Computed values

| Crystal | Symmetry | Theory | Interband imaginary permittivity ε″ at 3 eV | Interband imaginary permittivity ε″ at 5 eV |
|---|---|---|---|---|
| AlRhTiZn | F-43m | r²SCAN | 12 | 11 |